Computed values

MnBiO4 (space group Cmcm); rSCAN; volume per atom 11.6 Å³/atom
Zr2PbO3 (space group P-6m2); PBEsol; volume per atom 14.3 Å³/atom